Task: estimate the PBE result for Ga2InP3 [Cm] (under uniaxial strain of +1.5% in the [100] direction).
Answer: hole effective mass mh* harmonically averaged over directions 0.244 m_0

Task: estimate the r2SCAN result for TiSrN2 [P4/nmm] (pressure: 10 GPa).
Answer: hole effective mass mh* harmonically averaged over directions 0.396 m_0

Task: estimate the mBJ result for InCu2ScO4 [P2/m] (remark: doubtful).
Answer: hole effective mass mh* harmonically averaged over directions 4.499 m_0

Task: estimate the PBEsol result for Sn3GeSi2N8 [Pm] (remark: doubtful).
Answer: hole effective mass mh* harmonically averaged over directions 1.942 m_0

Q: What does PBEsol give for SnHf3O8 [Amm2]?
A: The hole effective mass mh* harmonically averaged over directions is 1.448 m_0.

Task: estimate the LDA result for ordered Sc0.5Ga0.5N [Cm].
Answer: hole effective mass mh* harmonically averaged over directions 0.520 m_0

Task: estimate the PBEsol result for Cd3HgS4 [P3m1].
Answer: hole effective mass mh* harmonically averaged over directions 0.210 m_0

Task: estimate the PBEsol result for indium(III) fluoride [R-3c] (remark: doubtful: two programs disagree under PBEsol).
Answer: hole effective mass mh* harmonically averaged over directions 2.804 m_0

Q: What does PBEsol give for ordered Ge0.5Si0.5O2 [P21] ((001) biaxial strain, ε = +1.6%) (remark: doubtful)?
A: The hole effective mass mh* harmonically averaged over directions is 2.801 m_0.

Task: estimate the PBEsol result for CsCNS [Pnma] (remark: doubtful).
Answer: hole effective mass mh* harmonically averaged over directions 4.438 m_0

Task: estimate the r2SCAN result for orthorhombic MgSiN2 [Pna21].
Answer: hole effective mass mh* harmonically averaged over directions 1.411 m_0

Task: estimate the LDA result for chromium(VI) oxide [Ama2] (under uniaxial strain of +2% in the [100] direction) (remark: doubtful).
Answer: hole effective mass mh* harmonically averaged over directions 2.078 m_0

Task: estimate the r²SCAN+D3(BJ) result for AgCuCl2 [P-4m2].
Answer: hole effective mass mh* harmonically averaged over directions 2.777 m_0

Task: estimate the GLLB-SC result for KH2PO3S [Cm] ((010) biaxial strain, ε = -0.5%) (remark: doubtful).
Answer: hole effective mass mh* harmonically averaged over directions 7.818 m_0

Task: estimate the RPBE result for Cd2PbS3 [Cc] (under uniaxial strain of -1.2% in the [010] direction) (remark: doubtful).
Answer: hole effective mass mh* harmonically averaged over directions 1.076 m_0

Task: estimate the PBEsol result for Sc2InGaS6 [Cm].
Answer: hole effective mass mh* harmonically averaged over directions 0.665 m_0